vdW-DF3-opt1 gives Ba4GeS7SeSn [P1, triclinic] an electron effective mass of 0.45 electron masses.
DFT (LDA) gives Rh2PtNiAl4 [R-3m] a formation energy of -0.9 eV per atom.
DFT-PBEsol predicts that CsPSr [R-3m, rhombohedral] has a formation energy of -0.5 eV per atom.
DFT-r2SCAN predicts that F6HgSi [R-3, rhombohedral] (remark: doubtful; without LO-TO splitting) has a highest zone-center phonon of 697 cm⁻¹.
HSE12 predicts that MgCd3O4 [P-43m] (-0.75% uniaxial strain along [110]) (remark: without LO-TO splitting) has a highest zone-center phonon of 513 cm⁻¹.
DFT-HSE06 predicts that BaHgO2 [P6_3/mmc, hexagonal] has a calculated band gap of 3.8 eV.
DFT (LDA) predicts that AuCsTe2Zn [Cmme, orthorhombic] has a formation energy of -0.5 eV per atom.
DFT-PBEsol predicts that LaRu3Ta2 [P4/mmm, tetragonal] has a bulk modulus of 177 GPa.
DFT-PBEsol predicts that Al5GaN5P [P3m1, trigonal] has a bulk modulus of 161 GPa.
DFT-r2SCAN gives AlAuS2 [C2/c, monoclinic] (biaxially strained by -0.75% in the (001) plane) a longest distance from Al to its first shell of neighbours of 2.475 Å and a strain normal to the (001) plane of 0.801 %.
DFT (LDA) gives Cs2MgSiTe4 [I-42m, tetragonal] (remark: doubtful: it includes the strain energy of another functional's geometry) a formation energy of -0.7 eV per atom.
HSEsol gives C2HgN2 [I-42d, tetragonal] (under 0.5 GPa) a calculated band gap of 5.9 eV.
DFT-PBEsol predicts that BeZn3S4 [P3m1] has an elastic constant C13 of 47.30 GPa, an elastic constant C33 of 171.2 GPa, an elastic constant C44 of 32.18 GPa, a Poisson's ratio (Hill average) of 0.300, a longitudinal speed of sound in a polycrystal of 5.860 km/s and a transverse speed of sound in a polycrystal of 3.134 km/s.
DFT-r2SCAN predicts that CuS [P63mc] has a lowest optical phonon at the zone centre (negative if imaginary) of 25.25 cm⁻¹.
SevenNet-l3i5 (machine-learned potential) predicts that O4SiSn [Cmmm, orthorhombic] (-4.5% (001) biaxial strain, out-of-plane dimension fixed) has an energy relative to the unstrained cell of 59.28 meV/atom and a mean in-plane stress, positive in tension of -20.92 GPa.
DFT-r2SCAN gives Sr2ZrSnO6 [C2/m] a volume of 14 Å³ per atom.